First-principles data

clean (110)-oriented RuAl surface, surface Ru atom (bonded to 6 Al and 4 Ru, and to Cl of the adsorbate; 0.1 Å above the adsorbate-free surface's top heavy atom; one of 2 alike) beside reacted SiH2Cl2 (split into ClSi (on Ru), 2 × H (on Ru) and Cl (on Al and Ru)), coverage = 1.00/nm2
functional: r²SCAN ΔSCF on r²SCAN+rVV10 geometries
remark: its lab check passed, but had no case like this; its calibration, in a metal, may not carry over; other products may be lower
BE(Ru 3d5/2) relative to the Fermi edge with single-line experimental calibration: 278.67 eV

(2×2)-O_hcp/Ru(0001) at θ_O = 0.25, surface Ru atom (bonded to O and 9 Ru, and to C of the adsorbate; 1.0 Å below the adsorbate-free surface's top heavy atom) beside the adsorbed product of the step Ru(EtCp)2 → Ru(EtCp)* + EtCp*, coverage = 0.99/nm2
functional: RPBE ΔSCF on r²SCAN+rVV10 geometries
remark: its lab check passed, but had no case like this; the product may have lower forms
BE(Ru 3d5/2) relative to the Fermi edge with single-line experimental calibration: 279.92 eV
Ru 3d5/2 BE shift from the substrate signal: -0.08 eV